| crystal | symmetry | case | method | remark | net spin moment [μB per atom] |
|---|---|---|---|---|---|
| ordered La3MnIn0.5Ga0.5S7 | P3 | - | DFT (PBEsol) | not the ground state | 0.42 |
| NiPd2 | I4/mmm | - | DFT (LDA) | - | 0.50 |
| Al5Fe2Ti | I4/mmm | (100) face, film 9.8 angstroms in thickness | hybrid DFT (HSE06) | - | 0.67 |
| LaCoGeN | P4/nmm | (100) surface, 3.8 Å film | hybrid DFT (HSE06) | - | 0.44 |
| Ni5Pt6Mo | Immm | (001) face, film 11.4 angstroms in thickness | DFT (PBEsol) | - | 0.21 |
| Mn2As | - | slab cut parallel to the (110) plane, about 8 Å thick, with cobalt in place of the outermost manganese | DFT (PBEsol) | doubtful | 0.60 |
| Co2AgCu | R3m | (11-20) surface, 7.8 Å film | r2SCAN+rVV10 | - | 0.96 |
| C14 TiZn2 | P63/mmc | (10-10) surface, 8.6 Å film | DFT (r2SCAN) | - | 0.47 |
| Ni3PdPtFe5 | P4mm | (110) face, film 7.3 angstroms in thickness | hybrid DFT (HSE06) | - | 1.92 |
| BiMnCsCl6 | P312 | (11-20) face, film 10.2 angstroms in thickness | AM05 | - | 0.56 |
| AgNiPt2 | R-3m | (11-20) face, film 8.2 angstroms in thickness | HISS | - | 0.52 |
| DyVO4 | I41/amd | - | HSEsol | - | 0.83 |